Calculated properties

hexagonal La2O3 [P-3m1], vacancy of O, charge -2, spin 1, on the O site with 4 La at a mean 2.39 Å, about C3v symmetry; DD-PBE0 on HSE06 geometries; total lanthanum spin population 1.19 electrons; total oxygen spin population 0.81 electrons
monoclinic zirconium oxide, substitutional La impurity at the Zr site (La_Zr), defect charge 0, electron spin 1/2, point symmetry ~C1; HSE06 (remark: a lower, rearranged state exists); total lanthanum spin population 0.02 electrons; total oxygen spin population 1.01 electrons; total zirconium spin population -0.03 electrons